Calculated properties

crystal & case & functional & maximum Cl–Ti–Cl valence angle [°] \\
\hline
gaseous Ti(CH2Ph)Cl3⁻ & doublet, anion of: (benzyl)trichlorotitanium & ωB97X-D3(BJ) & 119 \\